Task: estimate the LDA result for wurtzite AlN with Mg on 8.33% of the cation sites and Zr on 8.33% of the cation sites ((0001) film at 0% biaxial strain, one quasi-random Al40Mg4Zr4N48 cell, single domain) (remark: not checked against measurements).
Answer: elastic constant C11 345 GPa, elastic constant C12 146 GPa, elastic constant C13 122 GPa, elastic constant C33 288 GPa and elastic constant C44 102 GPa

Q: What does transition-state theory on optB88-vdW//r²SCAN+rVV10 (no better than guessing on published processes) give for the initial uptake of tricarbonyl(trimethylenemethane)ruthenium after the inhibitor acetic acid (100 Pa; a layer with a one-molecule gap in each cell wherever it stays) on bare ruthenium(0001) versus amorphous Al2O3, OH coverage 7.2 nm⁻² (precursor supplied at 10 Pa) (remark: r2SCAN+rVV10 missed its lab check on sticking probabilities; first steps on ideal surfaces, not a film's selectivity; one patch of a glass that a learned potential made; the limits are for a further step that takes 1 s or no time; the slab has a lower form; this approach missed its lab check on selectivity; uptake on Al2O3 is rough; uptake on Ru(0001) is rough)?
A: The lower limit of log10 of the uptake rate on Ru(0001) over that on Al2O3 (150 °C) is -7.2, the lower limit of log10 of the uptake rate on Ru(0001) over that on Al2O3 (250 °C) is -5.8, the upper limit of log10 of the uptake rate on Ru(0001) over that on Al2O3 (150 °C) is -5.9 and the upper limit of log10 of the uptake rate on Ru(0001) over that on Al2O3 (250 °C) is -4.7.

Task: estimate the RPBE//rev-vdW-DF2 result for IrO(CH2CHCH2)_ads on iridium (111) (remark: the same calculation in rev-vdW-DF2 missed its lab check).
Answer: formation energy (against Ir(s), CH4(g), H2O(g) and H2(g)) 4.73 eV

Q: What does LAK on r²SCAN geometries give for an In atom (bonded to 4 O; 3.28 Å from the defect) at an O vacancy holding one H (charge -1; as H on metal; the missing O was bonded to 2 In, 1 Ga and 1 Zn; nearest metals Zn at 1.8 Å, In at 1.8 Å, Zn at 2.5 Å, In at 2.7 Å and In at 3.5 Å) in amorphous multicomponent oxide with In, Ga and Zn cations in a mole ratio of 4:1:1 (remark: such values missed their lab check, which had only other elements; a learned potential made the glass; it may ionize in a larger cell; metals trap two of the electrons, and in HSE06 such forms are almost never as stable as charge +1)?
A: The quadrupole coupling C_Q of ¹¹⁵In is -156 MHz.

Q: What does r²SCAN+rVV10 give for monoclinic P21/c HfO2 with 6.25% cation-site Al doping and 1.56% of O sites vacant for charge compensation (Hf30Al2O63 SQS supercell, one configuration, matched to the polar phase's (111) plane at +1% biaxial strain, own lowest-energy orientation) (remark: not checked against measurements; the monoclinic phase is strongly distorted)?
A: The shortest edge of the pseudocubic cell is 5.030 Å, the middle edge of the pseudocubic cell is 5.157 Å and the longest edge of the pseudocubic cell is 5.405 Å.

Q: What does transition-state theory on r²SCAN+rVV10 give for tetrakis(tert-butoxo)hafnium adsorbed on a full inhibitor layer of butylphosphonic acid (bound by BuPO3H2 → PC4H10O3* + ½ H2; 5.4 per nm²) on Cu(111) (clean surface) (lateral cell area 1.48 nm², under 10 Pa of gas) (remark: not checked against measurements; with estimated vibrations)?
A: The log10 of the equilibrium fractional coverage by the intact molecule, ignoring reactions (250 °C) is -11.8.

Task: estimate the PBEsol result for La-doped rutile TiO2 with 2 La replacing Ti and 1 O vacancy per 8 formula units (most stable configuration found, (101)-oriented film coherently strained on MoO2, P1 symmetry, axes of the ideal rutile cell, monodomain, 0 K, fixed strain) (remark: the same calculation in r2SCAN+rVV10 missed its lab check; the rutile cell is probably only metastable; the rutile cell is partly reconstructed; for one orientation of the dopants; undoped rutile TiO2 comes out much too soft).
Answer: lowest principal static permittivity 16.1, middle principal static permittivity 24.0 and highest principal static permittivity 32.6

Task: estimate the r2SCAN result for interstitial Zn in amorphous MgAl2O4 (q = +1, average of the lowest-energy sites of the cells) (remark: this method missed its lab check; a learned potential made the glass).
Answer: distance from Zn to its nearest atom 2.04 Å

Task: estimate the transition-state theory on RPBE//r²SCAN+rVV10 result for the ligand transfer O* + SOCl2 → O-SOCl* + Cl*, which hands Cl to a top Ti atom (originally bonded to 5 O) on bare rutile TiO2(110) (1.15 nm² cell) (remark: not checked against measurements; sensitive to the slab's thickness).
Answer: log10 of the rate of crossing the barrier in s⁻¹ (from the gas at 1 Torr, per free site, 350 °C) -6.7

Q: What does RPBE//r²SCAN+rVV10 give for an inhibitor layer of butyltrihydroxysilane (bound by Si(nBu)(OH)3 → SiC4H11O3* + ½ H2) on Mo(110) (clean surface) (simulation cell cross-section 1.54 nm²) (remark: r2SCAN+rVV10 missed its lab check on layers' densities and losses; its electronic state is in doubt)?
A: The reaction energy per added molecule (from 4.6 to 5.2 per nm²) is 2.19 eV and the reaction energy per added molecule (from 5.2 to 5.9 per nm²) is 3.43 eV.

Task: estimate the RPBE-D3//r²SCAN+rVV10 result for B2H6* on β-Ga2O3(010) fluorinated with 2.9 on-top and 8.7 bridging F per nm² (non-dissociative adsorption, θ = 0.73 nm⁻²) (remark: not checked against measurements; the surface is metastable, as it has a lower form).
Answer: adsorption energy (negative if bound) -0.44 eV

Task: estimate the ωB97M-V//ωB97X-D3(BJ) result for gaseous Ru(NH2) (name: amidoruthenium).
Answer: ground-state spin multiplicity 4

Q: What does ωB97M-V/SMD//B3LYP-D4 give for the second intermediate in the aqueous cleavage of the Hf-O bond of Hf(OH)3-OTi(OH)3 (a cluster model of doped or mixed HfO2) by H3PO4 (3 further explicit waters, etchant at 1 mol/L, a path on which the metal first binds the new group; at this point: with the bond whole and a new group other than water on the metal)?
A: The Hf-O Wiberg bond order (bond to the leaving group) is 0.47, the intrinsic atomic orbital charge on the central Hf is 1.72 e and the intrinsic atomic orbital charge on the leaving O is -0.78 e.

Q: What does HSE06 on r²SCAN geometries give for an O atom (bonded to 1 In and 2 Ga; 3.43 Å from the defect) at interstitial H (charge +1; as a hydroxyl; nearest metals In at 2.4 Å, Ga at 2.7 Å, In at 2.7 Å, In at 2.8 Å and In at 2.9 Å) in a-InGaO (In:Ga = 3:1) (remark: such values missed their lab check; a learned potential made the glass)?
A: The quadrupole coupling C_Q of ¹⁷O is 3.39 MHz.

Task: estimate the HISS result for an O vacancy with added 2 F near the interface of amorphous HfO2 on amorphous InGaZn4O7 (0.2 Å into the amorphous HfO2 from interface 1) (remark: one site in one model; the defect moves or rebonds away from this site; a lower structure may be missing; not checked against measurements).
Answer: binding energy (positive if bound) relative to 2 free F atoms (Fermi level at the VBM of amorphous InGaZn4O7) 1.48 eV, binding energy (positive if bound) relative to 2 free F atoms (Fermi level at mid-gap of amorphous InGaZn4O7) 4.87 eV and binding energy (positive if bound) relative to 2 free F atoms (Fermi level at the CBM of amorphous InGaZn4O7) 8.27 eV

Q: What does optB88-vdW//r²SCAN+rVV10 give for the reaction MoO2Cl2 → MoO2Cl* + Cl* at a full inhibitor layer of 3-hexyne (bound by hexyne → C6H9* + ½ H2; 3.4 per nm²) on bare W(110) (1.48 nm² cell) (remark: not checked against measurements)?
A: The reaction energy (from the separated reactants to the adsorbed products) is -1.34 eV.

Q: What does rev-vdW-DF2//r²SCAN+rVV10 give for the reaction O-H* + MoO2Cl2 → O-MoO2Cl* + HCl at a full inhibitor layer of 3-hexyne (bound by hexyne + H* → C6H11*; 2.7 per nm²) on a-MoO3 surface (4.1 OH nm⁻²) representing the native oxide of molybdenum (simulation cell cross-section 1.46 nm²) (remark: not checked against measurements; one patch of a glass that a learned potential made; the separated products may be too high)?
A: The reaction energy (from the separated reactants to the separated products) is 0.62 eV.

Q: What does rev-vdW-DF2 on r²SCAN+rVV10 geometries give for one O atom on free-standing monolayer 1H-MoS2 with O in place of one S of the upper face (remark: barely checked against measurements)?
A: The binding energy (at its deepest site, against the free atom, positive if bound) is 3.64 eV, the energy relative to ½ O2 (at its deepest site) is -0.58 eV and the energy relative to an adatom on the pristine sheet (at its deepest site) is -0.01 eV.

Task: estimate the r2SCAN result for an In atom (bonded to 6 O; 2.34 Å from the defect) at interstitial H (charge -1; as a hydroxyl; nearest metals In at 2.3 Å, Zn at 2.5 Å, In at 2.6 Å, Zn at 2.8 Å and In at 2.9 Å) in amorphous In-Ga-Zn oxide (In:Ga:Zn = 4:2:3) (remark: not checked against measurements; a learned potential made the glass; metals trap two of the electrons, and in HSE06 such forms are almost never as stable as charge +1; includes a lasting rearrangement of the glass; without the cell's charged background, about 0.2 eV higher per unit of positive charge; with the core hole its sign may differ).
Answer: initial-state In 1s binding-energy shift (relative to its element's mean in the defect-free film) -0.32 eV and initial-state In 1s binding-energy shift (relative to the same atom without the defect) -0.04 eV

Task: estimate the ωB97M-V//PBE0-D3(BJ) result for gaseous Mo(CO)5(OH2).
Answer: ground-state spin multiplicity 1

Task: estimate the r²SCAN-D4//ωB97X-D3(BJ) result for dissociative electron attachment to gas-phase MoOF yielding MoO⁻ + F (remark: not checked against measurements; a ground state's spin is unsure).
Answer: thermochemical threshold energy at 0 K 5.12 eV

Task: estimate the r2SCAN result for a vacancy of S next to a vacancy of W in 2H-WS2 (P63/mmc) (2H polytype, at the measured lattice, charge 0, atom: W with 5 S at 2.28 to 2.42 Å, 2.3 Å from the defect).
Answer: Bader charge of W (ground state) 1.34 e and change in the Bader charge of W (from the perfect crystal) -0.02 e

Task: estimate the r²SCAN+rVV10 in VASP result for W4 cluster adsorbed on monolayer MoSe2 (lowest-energy isomer identified, without surface reaction) (remark: this method missed its lab check; rests on an intact structure that is metastable against reacting with the surface).
Answer: binding energy per atom against free atoms (positive if bound) 4.36 eV

Task: estimate the rev-vdW-DF2 on r²SCAN+rVV10 geometries result for the reaction Si-O + HF → Si-F + H-O of one molecule with one Si-O bond in organosilicate glass (SiCOH) with CH3/Si = 2/3 (Si27C18O45H54 model) (3 typical bonds, averaged) (remark: barely checked against measurements; the glass is a bond-switching model; probably about 0.2 eV too low, to judge by coupled cluster on molecules).
Answer: transition-state energy (relative to the free gas and the empty glass) 0.93 eV and activation barrier (from the molecule's lowest state beside the bond) 1.06 eV

Task: estimate the rev-vdW-DF2 result for the dissociation of adsorbed CH3C into adsorbed CH2C and H on Co(0001) (remark: not checked against measurements).
Answer: reaction energy (each species adsorbed separately) 0.16 eV

Q: What does ωB97M-V//r²SCAN+rVV10 give for F2 adsorbed on amorphous Al2O3 with 7.2 F per nm² (coverage 0.90 per nm², reacted: split into 2 × F (on Al), 1 F-F bond opened) (remark: not checked against measurements; one small patch, and a learned potential made the glass; the surface is metastable, as it has a lower form; other products may be lower)?
A: The reactive adsorption energy from the gas (negative if exothermic) is -3.21 eV.

Q: What does DD-RSH-CAM give for the H_Sb defect in gallium(III) antimonide-I (remark: an unsure finite-size correction; a charge may not be stable; spin-orbit coupling matters here, and is left out)?
A: The transition level above valence band (+2/0) is 0.05 eV and the transition level below conduction band (+2/0) is 0.96 eV.

Task: estimate the ωB97X-D3(BJ) result for gaseous MoCp2(OMe)2⁺ (doublet, cation of: bis(cyclopentadienyl)dimethoxomolybdenum).
Answer: Hirshfeld charge on the Mo atom 0.75 e, Hirshfeld charge on each cyclopentadienyl ligand 0.28 e, least positive Hirshfeld charge on one methoxo ligand -0.16 e, most positive Hirshfeld charge on one methoxo ligand -0.15 e, Hirshfeld spin population on the Mo atom 0.72 and Hirshfeld spin population on each cyclopentadienyl ligand 0.03

Task: estimate the LAK on r²SCAN geometries result for an O atom (bonded to 2 In and 1 Zn; to 2 In, 1 Ga and 1 Zn without the defect; 2.85 Å from the defect) at an O vacancy (charge +2; the missing O was bonded to 4 In; nearest metals In at 2.1 Å, In at 2.5 Å, In at 2.6 Å, In at 2.7 Å and Zn at 3.6 Å) in amorphous In-Ga-Zn oxide (In:Ga:Zn = 2:1:1) (remark: such values missed their lab check; a learned potential made the glass).
Answer: quadrupole coupling C_Q of ¹⁷O 2.90 MHz

Task: estimate the r²SCAN+rVV10 result for Sr3Ti2O7:Hf (Ruddlesden-Popper structure, 2 Hf in place of Ti per 2 f.u.) (lowest arrangement found, stress-free, space group Cc, the ideal Ruddlesden-Popper cell's axes a ≤ b) (remark: this method missed its lab check; the cell is polar, so this may be a frozen ferroelectric's response).
Answer: soft-mode frequency along a 80 cm-1, soft-mode frequency along b 80 cm-1, soft-mode frequency along c 221 cm-1, soft-mode share of the ionic permittivity along a 0.12, soft-mode share of the ionic permittivity along b 0.12 and soft-mode share of the ionic permittivity along c 0.17

Q: What does LAK on r²SCAN geometries give for a Ga atom (bonded to 6 O; 2.51 Å from the defect) at interstitial H (charge +1; as a hydroxyl; nearest metals Ga at 2.5 Å, Ga at 2.5 Å, Ga at 2.7 Å, Ga at 3.3 Å and Ga at 3.5 Å) in a-InGaO (In:Ga = 1:2) (remark: such values missed their lab check; a learned potential made the glass)?
A: The quadrupole coupling C_Q of ⁷¹Ga is 7.9 MHz.

Q: What does optB88-vdW//rev-vdW-DF2 give for N(CH3)2 adsorbed on Al/Ni-terminated NiAl(110) (remark: the same calculation in rev-vdW-DF2 missed its lab check)?
A: The formation energy (against CH4(g), NH3(g) and H2(g)) is 1.35 eV.